{"formula": "Tl2PbHfS4", "sg": "C2/c", "case": "neutral Hf-on-Pb antisite, 32-atom cell, from the pure elements", "xc": "HSE06", "remark": "doubtful: it includes the strain energy of another functional's geometry", "formation energy E_f [eV]": -0.5}
{"formula": "GeSnTe3", "sg": "No. 162", "case": "neutral Sn-on-Ge antisite defect, vs. pure elements, 30 atoms/cell", "xc": "HSE06", "remark": "doubtful: it includes the strain energy of another functional's geometry", "formation energy E_f [eV]": 0.1}